Simulation summary

When Si on Ga's site near the interface of Si3N4 on the polar faces of Al0.25Ga0.75N (1.5 Å into the Al0.25Ga0.75N from interface 2, the N face, (000-1), of Al0.25Ga0.75N against Si3N4, at a site bonded to 4 N) is calculated with HSE06 (remark: one site in one model), the net spin moment, q = +1 is 0.00 Bohr magnetons, the minimum bond length at the Si atom (Si–N bond), charge state +1 is 1.694 Å and the Q(Si) from IAO analysis, charge state +1 is 1.44 e.
We ran r2SCAN on r2SCAN+rVV10 geometries on an N atom (bonded to N and O) of intact adsorbed N2O on fluorine-terminated m-HfO2(001) with a bridging F density of 7.6 nm⁻² (adsorbed at an areal density of 0.95/nm²) (remark: one of several forms of this termination; the surface is metastable, as it has a lower form) and found that its Bader atomic charge q(N) in the electronic ground state is -0.09 e.
We ran HISS on a gallium-on-silicon substitution complexed with a vacancy on the silicon sublattice (GaSi–VSi) in 4H-SiC (P63mc, hexagonal) (both defect sites at hexagonal (h) Si positions, net magnetization 2 μB in charge state -1 and 3 μB in charge state -2) (remark: the same atoms are lower as another defect; the spin is unsure; may be a broken-symmetry spin state; the pair isn't bound at some charges; such values missed their lab check) and found that its emission linewidth at 0 K for electron capture by the -1 charge state is 0.33 eV and its free-to-bound emission linewidth at 0 K (hole capture in charge state -2) is 0.34 eV.
We ran HSE06 on r2SCAN geometries on a Ga atom (neighbours O at 1.80, 1.84, 1.85 and 1.89 Å; nearest metal Ga at 2.95 Å; 4.45 Å from the defect) at an O vacancy (charge +1; the missing O was bonded to 2 Ga and 1 Zn; nearest metals Ga at 1.6 Å, Zn at 1.8 Å, Ga at 3.1 Å, Zn at 3.3 Å and Ga at 3.5 Å) in Ga-Zn-O in the amorphous phase (Ga:Zn at. ratio 2:1) (remark: not checked against measurements; a learned potential made the glass; this method's Ga and In couplings were 30 to 70% too small in two measured radicals; the isotropic part lacks core polarization; this form is never the stable one in HSE06) and found that its a_iso for ⁶⁹Ga is 77.0 MHz, its smallest-magnitude principal value of the ⁶⁹Ga hyperfine tensor is 73.6 MHz, its intermediate-magnitude principal component of the gallium-69 hyperfine interaction is 73.8 MHz and its ⁶⁹Ga HFC tensor principal value of greatest magnitude is 83.6 MHz.